Simulation summary

Formula & Space group & System & Functional & Remark & Result \\
\hline
Si2CN4 & Aea2 & Er on Si's site, with the pure elements as reservoirs & r2SCAN with HSE06 band edges & not converged with the cell's size; the guest's 4f shell is frozen; not checked against measurements & defect formation energy at mid-gap 0.09 eV; thermodynamically stable charge state at EF = E_VBM + Eg/2 -1 e \\
indium antimonide (InSb) & - & platinum interstitial defect, Δμi = 0 for all elements, relative to the elemental phases & rev-vdW-DF2 with HSE06 band edges & an unsure finite-size correction; a lower state may be missing; not checked against measurements & defect formation energy at mid-gap 1.05 eV; thermodynamically stable charge state at EF = E_VBM + Eg/2 0.00 e \\
rock-salt PbSe & Fm-3m & Er on Pb's site, with the pure elements as reservoirs & r2SCAN+rVV10 with HSE06 band edges & the guest's 4f shell is frozen; not checked against measurements & defect formation energy at mid-gap -3.62 eV; thermodynamically stable charge state at EF = E_VBM + Eg/2 1 e \\
cubic GaAl₃P₄ & P4̄3m & manganese-on-gallium substitution, ordered compound, μi set to the pure elements & hybrid DFT (HSE06) & a hybrid suits this metal reservoir poorly; not checked against measurements & defect formation energy at mid-gap 0.17 eV; thermodynamically stable charge state at EF = E_VBM + Eg/2 -1 e; charge-state +1 formation energy (EF at the VB maximum) 0.71 eV; charge-state 0 formation energy (EF at the VB maximum) 0.85 eV; charge-state -1 formation energy (EF at the VB maximum) 1.32 eV \\
alpha-germanium selenide & - & lead-on-germanium substitution, Δμi = 0 for all elements, relative to the elemental phases & hybrid DFT (HSE06) & not checked against measurements & defect formation energy at mid-gap -0.58 eV; thermodynamically stable charge state at EF = E_VBM + Eg/2 0.00 e; charge-state 0 formation energy (EF at the VB maximum) -0.58 eV \\
MgAl2O4 spinel & Fd-3m & Zn on Mg's site, with the pure elements as reservoirs & r2SCAN with HSE06 band edges & not checked against measurements & defect formation energy at mid-gap 2.48 eV; thermodynamically stable charge state at EF = E_VBM + Eg/2 0.00 e \\
CuAu-ordered GaAlAs₂ & - & nickel-on-gallium substitution, ordered compound, μi set to the pure elements & rev-vdW-DF2 with HSE06 band edges & not checked against measurements & defect formation energy at mid-gap 1.64 eV; thermodynamically stable charge state at EF = E_VBM + Eg/2 -1 e \\
2H-molybdenum ditelluride & - & cobalt interstitial defect, Δμi = 0 for all elements, relative to the elemental phases & rev-vdW-DF2 with HSE06 band edges & a lower state may be missing; not checked against measurements & defect formation energy at mid-gap 1.19 eV; thermodynamically stable charge state at EF = E_VBM + Eg/2 0.00 e \\
stibnite (antimony trisulfide) & - & magnesium interstitial defect, Δμi = 0 for all elements, relative to the elemental phases & rev-vdW-DF2 with HSE06 band edges & a lower state may be missing; not checked against measurements & defect formation energy at mid-gap -1.61 eV; thermodynamically stable charge state at EF = E_VBM + Eg/2 2 e \\
zircon-type ZrSiO₄ & - & tantalum-on-silicon substitution, Δμi = 0 for all elements, relative to the elemental phases & hybrid DFT (HSE06) & a hybrid suits this metal reservoir poorly; not checked against measurements & defect formation energy at mid-gap 1.54 eV; thermodynamically stable charge state at EF = E_VBM + Eg/2 1 e; charge-state +1 formation energy (EF at the VB maximum) -1.69 eV; charge-state 0 formation energy (EF at the VB maximum) 3.52 eV; charge-state -2 formation energy (EF at the VB maximum) 15.46 eV; charge-state -3 formation energy (EF at the VB maximum) 21.54 eV \\
bixbyite lanthanum oxide & - & silver-on-lanthanum substitution, Wyckoff 24d, CN = 6 (O), d_avg = 2.45 Å, optimal growth conditions for incorporation, μ_Ag = μ_Ag(element) + (0 eV), μ_La = μ_La(element) + (-7.53 eV) & r2SCAN with HSE06 band edges & not checked against measurements & defect formation energy at mid-gap 1.40 eV \\
cubic Mg₃CdTe₄ & P4̄3m & lead-on-magnesium substitution, ordered compound, μi set to the pure elements & hybrid DFT (HSE06) & not checked against measurements & defect formation energy at mid-gap 2.01 eV; thermodynamically stable charge state at EF = E_VBM + Eg/2 0.00 e; charge-state +2 formation energy (EF at the VB maximum) 0.88 eV; charge-state +1 formation energy (EF at the VB maximum) 1.19 eV; charge-state 0 formation energy (EF at the VB maximum) 2.01 eV \\
Ge4Se3S & P-1 & interstitial Mo, an ordered alloy, with the pure elements as reservoirs & hybrid DFT (HSE06) & a lower state may be missing; a hybrid suits this metal reservoir poorly; not checked against measurements & defect formation energy at mid-gap 2.23 eV; thermodynamically stable charge state at EF = E_VBM + Eg/2 0.00 e; charge-state +3 formation energy (EF at the VB maximum) 0.41 eV; charge-state +2 formation energy (EF at the VB maximum) 0.95 eV; charge-state 0 formation energy (EF at the VB maximum) 2.23 eV; charge-state -2 formation energy (EF at the VB maximum) 4.48 eV \\
zinc-blende boron phosphide & F4̄3m & lead-on-boron substitution, Δμi = 0 for all elements, relative to the elemental phases & rev-vdW-DF2 with HSE06 band edges & not converged with the cell's size; not checked against measurements & defect formation energy at mid-gap 6.57 eV; thermodynamically stable charge state at EF = E_VBM + Eg/2 1 e \\
Ga7AlAs8 & F-43m & Er on Al's site, an ordered alloy, with the pure elements as reservoirs & rev-vdW-DF2 with HSE06 band edges & the guest's 4f shell is frozen; not checked against measurements & defect formation energy at mid-gap 0.34 eV; thermodynamically stable charge state at EF = E_VBM + Eg/2 0.00 e \\
cubic dysprosium oxide & - & silver interstitial defect, Δμi = 0 for all elements, relative to the elemental phases & hybrid DFT (HSE06) & a lower state may be missing; the guest's 4f shell is frozen; not checked against measurements & defect formation energy at mid-gap 3.59 eV; thermodynamically stable charge state at EF = E_VBM + Eg/2 1 e; charge-state +3 formation energy (EF at the VB maximum) -0.26 eV; charge-state +2 formation energy (EF at the VB maximum) 0.07 eV; charge-state +1 formation energy (EF at the VB maximum) 0.86 eV \\
InAl3P4 & P-43m & F on P's site, an ordered alloy, with the pure elements as reservoirs & hybrid DFT (HSE06) & not checked against measurements & defect formation energy at mid-gap -1.33 eV; thermodynamically stable charge state at EF = E_VBM + Eg/2 0.00 e; charge-state +2 formation energy (EF at the VB maximum) -3.16 eV; charge-state 0 formation energy (EF at the VB maximum) -1.33 eV \\
ordered inverse spinel zinc orthostannate & P4₁22 & cobalt-on-tin substitution, Δμi = 0 for all elements, relative to the elemental phases & r2SCAN with HSE06 band edges & not checked against measurements & defect formation energy at mid-gap 2.60 eV; thermodynamically stable charge state at EF = E_VBM + Eg/2 0.00 e \\
tetragonal MgZnSe₂ & P4̄m2 & tungsten-on-magnesium substitution, ordered compound, μi set to the pure elements & hybrid DFT (HSE06) & a hybrid suits this metal reservoir poorly; not checked against measurements & defect formation energy at mid-gap 5.12 eV; thermodynamically stable charge state at EF = E_VBM + Eg/2 1 e; charge-state +2 formation energy (EF at the VB maximum) 2.20 eV; charge-state +1 formation energy (EF at the VB maximum) 3.64 eV; charge-state 0 formation energy (EF at the VB maximum) 5.80 eV \\
ferroelectric LiNbO3 & R3c & Ca on Nb's site, with the pure elements as reservoirs & rev-vdW-DF2 with HSE06 band edges & not checked against measurements & defect formation energy at mid-gap 3.91 eV; thermodynamically stable charge state at EF = E_VBM + Eg/2 -3 e \\
monoclinic InAl₇N₈ & Cm & vanadium-on-aluminum substitution, ordered alloy, Wyckoff position 4b coordinated by 4 N atoms at 1.90 Å on average, using elemental reservoirs & hybrid DFT (HSE06) & a hybrid suits this metal reservoir poorly; not checked against measurements & defect formation energy at mid-gap 1.16 eV; thermodynamically stable charge state at EF = E_VBM + Eg/2 0.00 e; charge-state +2 formation energy (EF at the VB maximum) -2.18 eV; charge-state +1 formation energy (EF at the VB maximum) -1.01 eV; charge-state 0 formation energy (EF at the VB maximum) 1.16 eV; charge-state -1 formation energy (EF at the VB maximum) 5.44 eV \\
monoclinic YAl₃N₄ & Cm & lead-on-yttrium substitution, ordered compound, μi set to the pure elements & r2SCAN with HSE06 band edges & not checked against measurements & defect formation energy at mid-gap 4.33 eV; thermodynamically stable charge state at EF = E_VBM + Eg/2 1 e \\
tetragonal barium titanate & - & erbium-on-barium substitution, Δμi = 0 for all elements, relative to the elemental phases & rev-vdW-DF2 with HSE06 band edges & the perfect host is probably unstable at 0 K; the guest's 4f shell is frozen; not checked against measurements & defect formation energy at mid-gap -1.40 eV; thermodynamically stable charge state at EF = E_VBM + Eg/2 1 e \\
Ga3AlP4 & P-43m & W on Ga's site, an ordered alloy, in the growth that favours it most, with chemical potentials relative to the elements of 0 eV for W and -0.21 eV for Ga & r2SCAN with HSE06 band edges & not checked against measurements & defect formation energy at mid-gap 2.96 eV \\